At the HSE06 level, F at a substitutional site in C (carbon) in Fd-3m, No. 227 (charge 0, spin 3/2, about C3v symmetry, nucleus: C with 4 C at 1.53 to 1.55 Å, 2.32 Å from the atom with the most spin, mean of 6 alike) (remark: a state with opposed spins is lower; not HSE06's ground state) shows a ¹³C Fermi contact term a of 13.1 MHz, a dipolar ¹³C hyperfine coupling constant T (A∥ = a_iso + 2T) of 1.49 MHz, an integrated spin magnetization in the atom's Voronoi volume of 0.036 electrons, a net s-electron spin within the atom's projector augmented-wave sphere of 0.006 electrons and a PAW-sphere p spin population of the atom of 0.020 electrons.
According to PBEsol on HSE06 geometries, the complex formed by a B-on-Si substitution and the H interstitial in 4H-silicon carbide (4H polytype, charge -1, spin 1/2, on the hexagonal site of Si, about C3v symmetry, nucleus: C with 4 Si at 1.88 to 1.89 Å, 3.55 Å from the atom with the most spin, mean of 3 alike) has a ¹³C Fermi contact term a of 23.4 MHz, a dipolar ¹³C hyperfine coupling constant T (A∥ = a_iso + 2T) of 0.18 MHz and an integrated spin magnetization in the atom's Voronoi volume of 0.004 electrons.
At the r²SCAN on HSE06 geometries level, the complex formed by the C interstitial and the O interstitial in c-silicon (charge +1, spin 1/2, about Cs symmetry, nucleus: C with 3 Si at 1.79 to 1.82 Å, part of the defect and with the most spin) (remark: sensitive to the k-mesh; rough, as it's sensitive to the k-mesh; in a test radical the isotropic part was over 25% off the all-electron value) shows a ¹³C Fermi contact term a of 87.5 MHz and a dipolar ¹³C hyperfine coupling constant T (A∥ = a_iso + 2T) of 46.8 MHz.
At the PBEsol on HSE06 geometries level, the complex formed by a C-on-Si substitution and a P-on-Si substitution in quartz (silica) in P3₂21, No. 154 (charge 0, spin 1/2, about C1 symmetry, nucleus: C with 3 O at 1.35 to 1.37 Å, part of the defect and with the most spin) (remark: this charge is never the stable one) shows a ¹³C Fermi contact term a of 429 MHz, a dipolar ¹³C hyperfine coupling constant T (A∥ = a_iso + 2T) of 65.0 MHz and an integrated spin magnetization in the atom's Voronoi volume of 0.614 electrons.